Computed values

When MgAgAl2 (Cmcm) is calculated with DFT-r2SCAN, the Ag 4d PDOS per atom integrated over occupied states is 9.7, the centroid of the occupied Ag 4d PDOS (EF = 0) is -6.33 eV, the Al 3p PDOS per atom integrated over occupied states is 2.7 and the centroid of the occupied Al 3p PDOS (EF = 0) is -3.40 eV. When ScNi2B2C (I4/mmm) is calculated with DFT-r2SCAN, the Sc 3d PDOS at EF (states/eV/Sc atom) is 0.68, the Ni 3d PDOS at EF (states/eV/Ni atom) is 0.72, the B 2p PDOS at EF (states/eV/B atom) is 0.25 and the C 2p PDOS at EF (states/eV/C atom) is 0.11. When CrNpOSe2 (C2/m) is calculated with DFT-r2SCAN, the Vzz at the O nucleus is 3.29 ×10²¹ V/m², the ηQ(O) is 0.22, the abs(CQ) for O is 2.03 MHz and the frequency of the uppermost O NQR line is 0.604 MHz. When Ag3SiS4 (I-42m) is calculated with DFT-r2SCAN, the density of states at the Fermi level is 0.91 per eV per atom. We ran DFT-r2SCAN on HfFeBC (P4/nmm) and found that its elastic tensor component C11 is 370 GPa, its elastic tensor component C12 is 205 GPa, its elastic tensor component C13 is 110 GPa, its elastic tensor component C33 is 489 GPa, its elastic tensor component C44 is 113 GPa and its elastic tensor component C66 is 212 GPa. We ran r²SCAN+rVV10 on GdSe2S (Cmcm) and found that its nearest-neighbour spacing d(Se–Se) is 2.73 Å and its shortest Gd–S bond length is 2.82 Å. We ran r²SCAN+rVV10 on CsNaThTe3 (P21/m) and found that its Cs 5p PDOS per atom integrated over occupied states is 6.0, its DOS-weighted average of E − E_VBM over occupied Cs 5p states is -8.13 eV, its Th 6d PDOS per atom integrated over occupied states is 2.4, its Th 5f PDOS per atom integrated over occupied states is 0.6, its DOS-weighted average of E − E_VBM over occupied Th 5f states is -0.69 eV and its Te 5s PDOS per atom integrated over occupied states is 1.7. We ran DFT-r2SCAN on LiPuAg2Sb2 (P-3m1) and found that its energy above the convex hull is 12 meV/atom, its cohesive energy Ec is 3.16 eV atom⁻¹, its Fermi-level density of states is 0.23 per eV per atom, its volumetric mass density is 8.63 g/cm³ and its formation energy E_f calculated with spin–orbit coupling (SOC) is -0.534 eV atom⁻¹. We ran DFT-r2SCAN on ScZr2In3 (Cmmm) and found that its G is 52.0 GPa, its modulus of elasticity is 131 GPa, its lateral contraction ratio ν is 0.26, its volumetric mass density is 7.18 g/cm³, its modulus of hydrostatic compression is 89.2 GPa and its Ranganathan–Ostoja-Starzewski anisotropy index is 0.57. When MgHf2TiN4 (Imma) is calculated with DFT-r2SCAN, the interband contribution to ε2 at 0.5 eV is 7.3, the interband contribution to ε2 at 0.75 eV is 20, the interband contribution to ε2 at 1 eV is 8.1, the interband contribution to ε2 at 1.25 eV is 4.2, the interband contribution to ε2 at 1.5 eV is 2.6 and the interband contribution to ε2 at 2 eV is 2.1. When Ba3InP (C2/m) is calculated with r²SCAN+rVV10, the P 3p PDOS per atom integrated over occupied states is 5.0 and the centroid of the occupied P 3p PDOS (EF = 0) is -1.82 eV. We ran r²SCAN+U+rVV10 on Mn(CO3)(SO4) (P21/m) and found that its maximum spin moment within an atomic sphere is 2.76 Bohr magnetons. When HfV4Mo (F-43m) is calculated with DFT-r2SCAN, the real relative permittivity (n² − k²) at 633 nm is 2.6 and the imaginary part of the dielectric function at 633 nm is 44. We ran r²SCAN+U+rVV10 on Rb4MnSbCl12 (P4/mmm) and found that its m*_DOS (electrons) is 1.2 m_e, its electron effective density of states (Nc) at 300 K is 3.1e+19 per cm³, its E(next same-spin CB) − E(lowest CB) is 0.25 eV, its effective mass of holes is 7.0 m_e, its hole DOS effective mass is 5.4 m_e and its effective density of states in the valence band at 300 K is 3.2e+20 per cm³. We ran r²SCAN+rVV10 on FrLi2At3 (Cmcm) and found that its avg. Bader charge (Fr) is 0.83 e, its avg. Bader charge (Li) is 0.88 e and its avg. Bader charge (At) is -0.86 e. We ran DFT-r2SCAN on InGaSn4 (Immm) and found that its Vzz at the In nucleus is 3.69 ×10²¹ V/m², its ηQ(In) is 0.97, its abs(CQ) for In is 68.9 MHz, its frequency of the uppermost In NQR line is 10.6 MHz, its Vzz at the Ga nucleus is -2.54 ×10²¹ V/m² and its ηQ(Ga) is 0.74. When Ni5Rh6Cu (Immm) is calculated with DFT-r2SCAN, the volume per atom is 13 Å3/atom. We ran r²SCAN+U on Tl3Mg2CoF9 (P-3m1) and found that its mean atomic spin moment of cobalt including its induced spin density is 3 Bohr magnetons. When TiMn2B4 (Immm) is calculated with DFT-r2SCAN, the bulk modulus K is 240 GPa. When Hg3GeO4 (P1) is calculated with r²SCAN+rVV10 shifted to the HSE06 gap, the direct absorption edge (α = 1 μm⁻¹) is 3.29 eV, the calculated excess of the optical onset over the energy gap is 0.50 eV, the direct absorption edge (α = 10 μm⁻¹) is 3.52 eV, the coefficient of direct absorption for 589 nm light is 0.00 per μm and the ideal solar cell efficiency for a 0.5 μm thick absorber with direct absorption only is 1.9 %. When Zr4Al3 (P6/mmm) is calculated with DFT-r2SCAN, the interband contribution to ε2 at 0.5 eV is 42, the interband contribution to ε2 at 0.75 eV is 61, the interband contribution to ε2 at 1 eV is 45, the interband contribution to ε2 at 1.25 eV is 35, the interband contribution to ε2 at 1.5 eV is 32 and the interband contribution to ε2 at 2 eV is 26. When Mn2OF3 (Pnma) is calculated with r²SCAN+U, the shortest Mn–O bond length is 1.88 Å and the shortest Mn–F bond length is 2.04 Å. When C5H8N4O4 (Cc) is calculated with r²SCAN+rVV10, the bulk modulus K is 21 GPa. When SrRh2Ga9 (P6/mmm) is calculated with DFT-r2SCAN, the Drude plasma energy ħΩ_p is 3.33 eV, the r.m.s. Fermi speed is 7.56 ×10⁵ m/s, the ρλ is 34.2 ×10⁻¹⁶ Ω m², the minimum plasma energy ħω_p is 3.10 eV, the largest intraband plasma frequency is 3.75 eV and the figure of merit ρλ along the optimal transport axis is 27.7 ×10⁻¹⁶ Ω m². We ran DFT-r2SCAN on Ru2MnSn (Fm-3m) (remark: metallic, and in good metals electrons carry most of the heat) and found that its electronic thermal conductivity at 300 K from the Wiedemann–Franz law (PBEsol) is 17 W/m-K, its bulk-to-shear modulus ratio is 1.88, its longitudinal speed of sound is 5.78 km s⁻¹, its transverse sound velocity is 3.23 km s⁻¹, its Debye velocity is 3.59 km s⁻¹, its Debye temperature is 434 K and its glass limit of κ_lat is 1.1 W/m-K. We ran r²SCAN+rVV10 shifted to the HSE06 gap on C8H14N4O4 (P-1) and found that its direct absorption edge (α = 1 μm⁻¹) is 3.97 eV, its calculated excess of the optical onset over the energy gap is 0.06 eV, its direct absorption edge (α = 10 μm⁻¹) is 4.23 eV, its coefficient of direct absorption for 589 nm light is 0.00 per μm and its ideal solar cell efficiency for a 0.5 μm thick absorber with direct absorption only is 0.0 %. We ran DFT-r2SCAN on K4OF2 (Pbam) and found that its Vzz at the O nucleus is 2.36 ×10²¹ V/m², its ηQ(O) is 0.36, its abs(CQ) for O is 1.46 MHz, its frequency of the uppermost O NQR line is 0.428 MHz, its Vzz at the F nucleus is -0.58 ×10²¹ V/m² and its ηQ(F) is 0.08. When V11Pt (Immm) is calculated with DFT-r2SCAN, the real relative permittivity (n² − k²) at 633 nm is -3.1 and the imaginary part of the dielectric function at 633 nm is 25. When Na2Rh2GeO6 (C2/m) is calculated with DFT-r2SCAN, the m*_DOS (electrons) is 4.6 m_e, the electron effective density of states (Nc) at 300 K is 2.5e+20 per cm³, the energy separation to the next conduction band is 0.33 eV, the effective mass of holes is 6.1 m_e, the hole DOS effective mass is 8.5 m_e and the effective density of states in the valence band at 300 K is 6.2e+20 per cm³. We ran r²SCAN+U on Ba4Mn3ScO12 (R-3m) and found that its Vzz at the Sc nucleus is 1.09 ×10²¹ V/m², its ηQ(Sc) is 0.58, its abs(CQ) for Sc is 5.77 MHz and its frequency of the uppermost Sc NQR line is 1.19 MHz. When La2ZnPdO6 (R-3) is calculated with DFT-HSE06, the calculated energy band gap is 3.0 eV. When MgRh2Cu (P4/mmm) is calculated with DFT-r2SCAN, the avg. Bader charge (Mg) is 1.60 e, the avg. Bader charge (Rh) is -0.83 e and the avg. Bader charge (Cu) is 0.07 e.